A Cu substitutional on Ag in monoclinic Ti₂AgAl₃ (C2/m) (1 in 6) was studied in r2SCAN+SOC, where its ΔE_sub equals -0.29 eV.
A neutral Zn vacancy (site 2 of 2) in monoclinic ordered Hg₀.₆Zn₀.₄Se (Cm) (30-atom cell) was studied in HSE, where its calculated widest gap in the density of states around E_F equals 0.803 eV and its calculated energy separation between the highest filled and lowest empty states equals 0.000 eV.
Within vdW-DF2, tetragonal HfCu₄Zn₄ (I4/mmm) is found to have a density of states N(E) averaged over approximately E_F ± 0.2 eV of 0.322 states/eV per atom.
HfRhPdSn (F-43m) was studied in HSE (remark: doubtful: it includes the strain energy of another functional's geometry), where its heat of formation equals -0.91 eV atom⁻¹.
A (110) slab of tetragonal Nb₃Ag₂ (I4/mmm) (4.7 Å film) was studied in WC, where its calculated VBM–CBM gap equals 0.00 eV.
A neutral Ag vacancy (site 4 of 7) in orthorhombic MgAg₁₄Al (Amm2) (32-atom cell) was studied in r²SCAN (remark: doubtful), where its density of states N(E) averaged over approximately E_F ± 0.4 eV equals 0.292 states/eV per atom.
Cu2MnSiS4 (I-42m) was studied in SevenNet-0 (machine-learned potential), where its C44 equals 28.81 GPa, its ν_VRH equals 0.373, its longitudinal sound velocity v_l (polycrystalline) equals 5.229 km/s, its transverse wave speed c_T in a polycrystalline solid equals 2.354 km/s and its Debye temperature Θ_D from the average sound velocity equals 298.8 K.
Within HSEsol, a (110) slab of orthorhombic V₃AsN (Cmcm) (11.7 Å film) (remark: doubtful: the cells may differ in a second way, such as a distortion that only some of them made, so their differences needn't come from the stated change) is found to have a density of states N(E) averaged over approximately E_F ± 0.2 eV of 0.381 states/eV per atom.
Within GGA-PBEsol, a (001) slab of orthorhombic LaPt₂Ge (Pnma) (8.8 Å film) is found to have a density of states N(E) averaged over approximately E_F ± 0.2 eV of 0.405 states/eV per atom.
CrRh (P4/mmm) was studied in BLYP, where its density of states N(E) averaged over approximately E_F ± 0.2 eV equals 0.942 states/eV per atom and its mean carrier speed at the Fermi energy equals 4.234 10⁵ m/s.
Within sX-LDA, a (101̄1) slab of trigonal CsNa₂Bi (P3̄m1) (8.9 Å film) is found to have a calculated VBM–CBM gap of 0.23 eV.
hexagonal Zr₃Co₂PtAl₃ (P6̄2m) was studied in r²SCAN, where its density of states N(E) averaged over approximately E_F ± 0.4 eV equals 0.551 states/eV per atom.
Neutral C at an interstitial site in cubic ZrCoZnIn (F4̄3m) (32-atom cell) was studied in HSE, where its density of states N(E) averaged over approximately E_F ± 0.4 eV equals 0.334 states/eV per atom, its spin polarization P close to the Fermi level equals -18.88 %, its M_tot per cell equals 10.02 μB and its max. atomic spin moment m_s equals 1.864 μB.
A Nb substitutional on Hf (site 1 of 3) in monoclinic Hf₃VS₈ (P2/m) (1 in 6) was studied in r2SCAN+D3(BJ), where its ΔE_sub equals 2.01 eV.
Within GGA-PBEsol, the (11-20) surface of VFe4AlSi2 (R-3m) (3.9 Å film) (remark: doubtful) is found to have a magnetic moment per atom of 0.47 μB per atom.
In substituting for Mg in Mg4LaY (F-43m) (1 in 32) was studied in GGA-PBEsol, where its ΔE_sub equals -0.91 eV.
A neutral Ne interstitial in Y8SiAs4S3 (R-3m) (32-atom cell) was studied in SCAN+rVV10, where its density of states N(E) averaged over approximately E_F ± 0.4 eV equals 0.215 states/eV per atom.
Within TPSS, a (001) slab of monoclinic K₂TiBr₄I₂ (C2/m) (18.7 Å film) is found to have an E_vac − E_CBM of 4.65 eV.
Within PET-OMat-S (machine-learned potential), a neutral Zn vacancy (site 3 of 3) in CsCdZn3As3 (Pmm2) (32-atom cell, from the pure elements) is found to have a defect formation energy of 0.93 eV.
A (010) slab of monoclinic Ga₅NPAs₃ (Cm) (5.7 Å film) was studied in GGA-PBEsol, where its surface energy σ equals 0.73 J/m2.
A neutral Si vacancy (next to 4 Ge) in Ge10Si3C3 (P3m1) (48-atom cell) was studied in r²SCAN (remark: doubtful: a label or description may not fit the structure that was computed), where its density of states N(E) averaged over approximately E_F ± 0.4 eV equals 0.167 states/eV per atom.
trigonal Ge₃SSe₅ (P31m) was studied in r2SCAN+D3(BJ), where its heat of formation equals -0.20 eV atom⁻¹.
Within GGA-PBEsol, a neutral Sr vacancy in SrLa2P (Cm) (36-atom cell, from the pure elements) is found to have a defect formation energy of 1.06 eV.
Within EAM (force field), rhombohedral Mg₃ZrCu₄ (R3̄m) is found to have a G_Hill of 24.95 GPa, a Hill-averaged Young's modulus of 68.22 GPa, a C11 of 133.2 GPa, a C12 of 69.75 GPa, a C13 of 51.16 GPa and a C33 of 160.0 GPa.
Within GGA-PBEsol, tetragonal Fe₃AlSi₂ (P4/mmm) is found to have a lowest zone-centre optic mode frequency (negative when imaginary) of 147.2 cm-1.
HfTa2Nb2 (R-3m) was studied in HSE, where its density of states N(E) averaged over approximately E_F ± 0.2 eV equals 1.108 states/eV per atom.
Within DFT-LDA, a (100) slab of tetragonal YAu₂Ga₂ (I4/mmm) (6.0 Å film) is found to have a density of states N(E) averaged over approximately E_F ± 0.2 eV of 0.702 states/eV per atom.
hexagonal BaBrI (P6̄2m) was studied in r²SCAN, where its heat of formation equals -2.49 eV atom⁻¹.
A Ga substitutional on Al (next to 9 Al and 3 Cu) in trigonal Ti₄CuAl₃ (P3m1) (1 in 12) was studied in MACE-MPA-0 (machine-learned potential), where its ΔE_sub equals 0.04 eV.
MnBiS2Cl (Pnma) was studied in DFT-LDA (remark: not the ground state), where its magnetic moment per atom equals 1.00 μB per atom.
Within HSE, P substituting for O (site 3 of 3) in InMoO4F (C2/m) (1 in 16) is found to have an a of 9.251 Å, a b-axis length of 7.142 Å, a lattice constant c of 9.000 Å, an average nearest-neighbor distance at the doped site of 2.344 Å and a volume change per atom of 2.727 %.
Within PBEsol+D3(BJ), a B substitutional on Sn in cubic BaSnO₃ (1 in 8) (remark: doubtful: it includes the strain energy of another functional's geometry) is found to have a ΔE_sub of 2.46 eV.